Simulation summary

Formula  Symmetry  Case  Functional  Remark  τ$_{ideal}$ (true shear stress, first peak) [GPa]  Theoretical shear strength normalised by the shear modulus
Mo$_2$C  #60  ζ-Fe$_2$N type, a < c < b, (100)[001] shear, other stresses relaxed  r2SCAN  this method missed its lab check  20.9  0.118